Computed values

| Formula | Symmetry | System | Theory | Remark | Result |
|---|---|---|---|---|---|
| wurtzite GaN | P63mc | Be on Ga's site next to interstitial Be, in its lowest form at each charge | HSE06 | not checked against measurements | P_min (q = +1, EF at VBM), lowest principal value of the elastic dipole tensor Pij (P > 0 for expansion) -6.0 eV; middle of the three eigenvalues of the elastic dipole P, charge state q = +1, Fermi level pinned at the VBM, P > 0 for expansion -3.7 eV; largest principal elastic dipole component, q = +1, Fermi level referenced to and set at the VBM (positive sign for lattice dilation) 3.1 eV |
| monoclinic HfO2 | P21/c | Al on Hf's site next to Si on Hf's site, in its lowest form at each charge | DD-r2SCAN | not checked against measurements | P_min (q = -1, EF at VBM), lowest principal value of the elastic dipole tensor Pij (P > 0 for expansion) -21.2 eV; middle of the three eigenvalues of the elastic dipole P, charge state q = -1, Fermi level pinned at the VBM, P > 0 for expansion -7.6 eV; largest principal elastic dipole component, q = -1, Fermi level referenced to and set at the VBM (positive sign for lattice dilation) 5.4 eV |
| GaAs | - | B_Ga–Ga_As complex, ground-state configuration in each charge state | HSE06 | - | P_min (q = +1, EF at VBM), lowest principal value of the elastic dipole tensor Pij (P > 0 for expansion) -7.9 eV; middle of the three eigenvalues of the elastic dipole P, charge state q = +1, Fermi level pinned at the VBM, P > 0 for expansion -7.2 eV; largest principal elastic dipole component, q = +1, Fermi level referenced to and set at the VBM (positive sign for lattice dilation) 1.2 eV |
| AlN | - | Hf_Al–Zr_Al complex, ground-state configuration in each charge state | DD-r2SCAN | not checked against measurements | minimum principal component of the elastic dipole tensor for q = 0 (positive = expansive) 12.6 eV; intermediate eigenvalue of the elastic dipole tensor in charge state 0 (positive for lattice expansion) 31.0 eV; largest principal value of the elastic dipole tensor in charge state 0 (positive for lattice expansion) 32.1 eV |
| Si2N2O | Cmc21 | Al on Si's site next to O on N's site, in its lowest form at each charge | DD-r2SCAN | not checked against measurements | minimum principal component of the elastic dipole tensor for q = 0 (positive = expansive) 0.2 eV; intermediate eigenvalue of the elastic dipole tensor in charge state 0 (positive for lattice expansion) 2.8 eV; largest principal value of the elastic dipole tensor in charge state 0 (positive for lattice expansion) 5.8 eV |
| rhombohedral LaAlO3 | #167 | Ca_La–N_O complex, ground-state configuration in each charge state | HSE06 | rough, as the host's stress is far from linear; not checked against measurements | P_min (q = +2, EF at VBM), lowest principal value of the elastic dipole tensor Pij (P > 0 for expansion) -0.6 eV; middle of the three eigenvalues of the elastic dipole P, charge state q = +2, Fermi level pinned at the VBM, P > 0 for expansion 5.9 eV; largest principal elastic dipole component, q = +2, Fermi level referenced to and set at the VBM (positive sign for lattice dilation) 20.9 eV |
| cubic Y2O3 | #206 | La_Y–Vac_Y complex, at the global minimum of its migration energy profile | HSE06 | a rival form or path lies close; not checked against measurements | P_min (q = -3, EF at VBM), lowest principal value of the elastic dipole tensor Pij (P > 0 for expansion) 14.9 eV; middle of the three eigenvalues of the elastic dipole P, charge state q = -3, Fermi level pinned at the VBM, P > 0 for expansion 19.8 eV; largest principal elastic dipole component, q = -3, Fermi level referenced to and set at the VBM (positive sign for lattice dilation) 27.6 eV |
| low quartz (SiO2) | - | Mg_Si–S_O complex, ground-state configuration in each charge state | DD-r2SCAN | the supercell may bias an open shell's anisotropy; not checked against measurements | P_min (q = -1, EF at VBM), lowest principal value of the elastic dipole tensor Pij (P > 0 for expansion) 1.3 eV; middle of the three eigenvalues of the elastic dipole P, charge state q = -1, Fermi level pinned at the VBM, P > 0 for expansion 3.3 eV; largest principal elastic dipole component, q = -1, Fermi level referenced to and set at the VBM (positive sign for lattice dilation) 13.7 eV |
| bixbyite In2O3 | Ia-3 | N on O's site next to Si on In's site, in its lowest form at each charge | HSE06 | not checked against measurements | P_min (q = +4, EF at VBM), lowest principal value of the elastic dipole tensor Pij (P > 0 for expansion) 4.9 eV; middle of the three eigenvalues of the elastic dipole P, charge state q = +4, Fermi level pinned at the VBM, P > 0 for expansion 9.8 eV; largest principal elastic dipole component, q = +4, Fermi level referenced to and set at the VBM (positive sign for lattice dilation) 18.5 eV |
| β-Ga2O3 | - | Zn_Ga–Zr_Ga complex, ground-state configuration in each charge state | DD-r2SCAN | not checked against measurements | minimum principal component of the elastic dipole tensor for q = 0 (positive = expansive) 13.9 eV; intermediate eigenvalue of the elastic dipole tensor in charge state 0 (positive for lattice expansion) 15.7 eV; largest principal value of the elastic dipole tensor in charge state 0 (positive for lattice expansion) 15.8 eV |
| zinc-blende InP | F-43m | Ga on P's site, in its lowest form at each charge | r2SCAN | - | P_min (q = -1, EF at VBM), lowest principal value of the elastic dipole tensor Pij (P > 0 for expansion) 1.3 eV; middle of the three eigenvalues of the elastic dipole P, charge state q = -1, Fermi level pinned at the VBM, P > 0 for expansion 4.8 eV; largest principal elastic dipole component, q = -1, Fermi level referenced to and set at the VBM (positive sign for lattice dilation) 4.8 eV |
| tetragonal rutile SnO2 | - | Os_Sn defect, ground-state configuration in each charge state | HSE06 | the supercell may bias an open shell's anisotropy; not checked against measurements | P_min (q = +1, EF at VBM), lowest principal value of the elastic dipole tensor Pij (P > 0 for expansion) -8.4 eV; middle of the three eigenvalues of the elastic dipole P, charge state q = +1, Fermi level pinned at the VBM, P > 0 for expansion -6.1 eV; largest principal elastic dipole component, q = +1, Fermi level referenced to and set at the VBM (positive sign for lattice dilation) -3.2 eV |
| monoclinic ZrO2 | P21/c | Nb on Zr's site next to a vacancy of Zr, in its lowest form at each charge | DD-r2SCAN | the supercell may bias an open shell's anisotropy; not checked against measurements | P_min (q = -4, EF at VBM), lowest principal value of the elastic dipole tensor Pij (P > 0 for expansion) 3.0 eV; middle of the three eigenvalues of the elastic dipole P, charge state q = -4, Fermi level pinned at the VBM, P > 0 for expansion 6.2 eV; largest principal elastic dipole component, q = -4, Fermi level referenced to and set at the VBM (positive sign for lattice dilation) 21.4 eV |
| cubic diamond (C) | - | Si_C–C_i complex, ground-state configuration in each charge state | r2SCAN | - | minimum principal component of the elastic dipole tensor for q = 0 (positive = expansive) 36.4 eV; intermediate eigenvalue of the elastic dipole tensor in charge state 0 (positive for lattice expansion) 41.7 eV; largest principal value of the elastic dipole tensor in charge state 0 (positive for lattice expansion) 87.3 eV |
| Pt | - | Au_Pt–Vac_Pt complex, at the global minimum of its migration energy profile | RPBE | a rival form or path lies close; the same calculation in PBEsol missed its lab check | P_min, lowest principal value of the elastic dipole tensor Pij (P > 0 for expansion) -6.9 eV; P2, elastic dipole tensor eigenvalue with P1 ≤ P2 ≤ P3 (positive for expansion) -6.3 eV; maximum eigenvalue of the elastic dipole tensor Pij (positive = expansive) -6.1 eV |
| ordered Hf0.5Zr0.5O2 | #7 | N_O–Sc_Hf complex, alloy with ordered site occupancies, energetically preferred defect structure taken separately for each charge | r2SCAN | not checked against measurements | P_min (q = +2, EF at VBM), lowest principal value of the elastic dipole tensor Pij (P > 0 for expansion) -0.8 eV; middle of the three eigenvalues of the elastic dipole P, charge state q = +2, Fermi level pinned at the VBM, P > 0 for expansion 5.9 eV; largest principal elastic dipole component, q = +2, Fermi level referenced to and set at the VBM (positive sign for lattice dilation) 11.5 eV |
| ZnO | - | substitutional vanadium on the Zn site, ground-state configuration in each charge state | DD-r2SCAN | not checked against measurements | P_min (q = +1, EF at VBM), lowest principal value of the elastic dipole tensor Pij (P > 0 for expansion) 1.5 eV; middle of the three eigenvalues of the elastic dipole P, charge state q = +1, Fermi level pinned at the VBM, P > 0 for expansion 3.5 eV; largest principal elastic dipole component, q = +1, Fermi level referenced to and set at the VBM (positive sign for lattice dilation) 3.5 eV |
| cubic Sc2O3 | - | Y_Sc–Vac_Sc complex, at the global minimum of its migration energy profile | r2SCAN | a rival form or path lies close; not checked against measurements | P_min (q = -3, EF at VBM), lowest principal value of the elastic dipole tensor Pij (P > 0 for expansion) 14.1 eV; middle of the three eigenvalues of the elastic dipole P, charge state q = -3, Fermi level pinned at the VBM, P > 0 for expansion 19.1 eV; largest principal elastic dipole component, q = -3, Fermi level referenced to and set at the VBM (positive sign for lattice dilation) 24.5 eV |
| Ni | - | Cr_Ni–Vac_Ni complex, at the global minimum of its migration energy profile | PBEsol | a rival form or path lies close; the same calculation in RPBE missed its lab check | P_min, lowest principal value of the elastic dipole tensor Pij (P > 0 for expansion) -5.3 eV; P2, elastic dipole tensor eigenvalue with P1 ≤ P2 ≤ P3 (positive for expansion) -4.5 eV; maximum eigenvalue of the elastic dipole tensor Pij (positive = expansive) -4.4 eV |